Computed values

At the r2SCAN+rVV10//rev-vdW-DF2 level, CHC* dissociation to C2* + H* at the (111) surface of molybdenum (remark: the same calculation in rev-vdW-DF2 missed its lab check) shows a forward barrier E_a,fwd, referenced to the adsorbed reactant of 0.44 eV.
At the rev-vdW-DF2 level, CH3C(C)NH2* dissociation to CH3C(C)NH* + H* at the (111) surface of rhodium (remark: this method missed its lab check) shows a forward barrier E_a,fwd, referenced to the adsorbed reactant of 1.05 eV.